formula; symmetry; system; lab value; method; remark; result
CsMnInCl6; P312; -; -; PBEsol; without LO-TO splitting; highest zone-center phonon frequency 265 cm⁻¹
Fe2Sn13; P-1; (100) surface, 13.6 Å film; -; PBEsol; -; density of states within about 0.2 eV of the Fermi level 0.487 states/eV per atom
matlockite-type BaFCl; P4/nmm; -; a = 4.391 Å (PbFCl type); r2SCAN; -; "lattice constant a 4.400 Å; lattice constant c 7.228 Å"
Ca2ZrPd9; P4/mmm; neutral vacant Pd site (site 2 of 4), 24-atom supercell; -; r2SCAN; -; density of states within about 0.4 eV of the Fermi level 0.515 states/eV per atom
Ta2TiO6; Cm; -; -; BEEF-vdW; doubtful: it includes the strain energy of another functional's geometry; formation energy -2.80 eV per atom
Pt2Bi3Te; P-3; substitutional Pb impurity at the Pt site (next to 6 Bi), 1 out of 12; -; HSE06; -; density of states within about 0.4 eV of the Fermi level 0.373 states/eV per atom
In2S3; R-3c; (10-10) surface, 7.6 Å film; -; PBEsol; -; surface energy 0.34 J/m²
Ge2N2O; Cm; substitutional Ag impurity at the Ge site, 1 out of 12; -; DD-RSH-CAM; doubtful; theoretical widest gap near the Fermi level 2.761 eV
TaMo2C; P63/mmc; -; -; r2SCAN; -; volume 14.1 Å³ per atom
BaAuO2; P63/mmc; -; -; r2SCAN; -; volume 23.3 Å³ per atom
Ti2AgCu3; P3m1; (11-20)-oriented surface, 8.1 Å thick film; -; r2SCAN; -; work function 3.84 eV
FrAg3S2; P-3m1; -; -; r2SCAN; -; formation energy -0.53 eV per atom
CsPS3; Immm; neutral vacant Cs site, 40-site supercell, all Δμ = 0 relative to the elemental phases; -; PBEsol+D3; doubtful: it includes the strain energy of another functional's geometry; formation energy 4.64 eV
w-BN; -; substitutional Cu impurity at the B site, 1 out of 24; -; MACE-MPA-0 (machine-learned potential); -; substitution energy 6.68 eV
Mg2Ga; P63/mmc; (0001) surface, 21.6 Å film; -; HSE06; -; density of states within about 0.2 eV of the Fermi level 0.320 states/eV per atom
K3RbCdP2; R3m; -; -; SCAN+rVV10; -; volume 36.4 Å³ per atom
Zr4N3; C2/m; -; -; SOGGA11; -; density of states within about 0.4 eV of the Fermi level 0.385 states/eV per atom
Mg2IrZn2; C2/c; (100) surface, 9.1 Å film; -; r2SCAN; -; density of states within about 0.2 eV of the Fermi level 0.399 states/eV per atom
MgCo6Zn6; C2/m; substitutional Au impurity at the Co site (site 1 of 2), 1 out of 12; -; r2SCAN; -; "density of states within about 0.4 eV of the Fermi level 0.484 states/eV per atom; spin polarisation near the Fermi level -32.59 %; net spin moment of the cell 15.26 μB; largest spin moment on one atom 1.637 μB"
CaZn3Ge2; C2/m; (001)-oriented surface, 13.5 Å thick film; -; HSE06; -; work function 3.01 eV
Ga-III; I4/mmm; (101)-oriented surface, 9.5 Å thick film; -; r2SCAN; doubtful; density of states within about 0.2 eV of the Fermi level 0.267 states/eV per atom
AgAt; F-43m; (110)-oriented surface, 11.7 Å thick film; -; HLE17; doubtful: the cells may differ in a second way, such as a distortion that only some of them made, so their differences needn't come from the stated change; theoretical smallest direct gap 1.688 eV
Y2Au4ZnGa3; P-4m2; -; -; r2SCAN+rVV10+SOC; -; density of states within about 0.4 eV of the Fermi level 0.441 states/eV per atom
CsPo; P63/mmc; (11-20) surface, 12.4 Å film; -; PBEsol; doubtful; work function 2.98 eV
Ba3Al2Ge4; C2/m; (010)-oriented surface, 6.5 Å thick film; -; PBEsol; -; "mean distance to the nearest neighbour 2.779 Å; distance between the film's outermost nuclei 4.986 Å; shortest distance between two atoms 2.509 Å"
La4Cs4SeS3Te4; R3m; -; -; PBEsol; -; bulk modulus 32 GPa
HfTa3Nb2N6; P3m1; neutral vacant Nb site (site 1 of 2), 48-atom supercell; -; PBEsol; -; density of states within about 0.4 eV of the Fermi level 0.271 states/eV per atom
BaTl2Cr2O8; R-3m; neutral interstitial O, 26-atom supercell; -; LDA+U; -; "net spin moment of the cell 2 μB; largest spin moment on one atom 1.370 μB"
HgInAsSe; R3m; substitutional Cd impurity at the In site, 1 out of 7; -; r2SCAN+D3(BJ); -; theoretical gap between filled and empty levels 0.000 eV
CdZn5SeTe5; P3m1; substitutional I impurity at the Se site, 1 out of 4; -; PBEsol; doubtful; "net spin moment of the cell 0.255 μB; largest spin moment on one atom 0.010 μB"
LaPt2Ag3; P6/mmm; -; -; HSE12s; -; density of states within about 0.4 eV of the Fermi level 0.298 states/eV per atom
AgGaO2; Pna21; Cd substituting for Ga, 1 in 8; -; AM05; doubtful; "net spin moment of the cell 0.000 μB; largest spin moment on one atom 0.000 μB"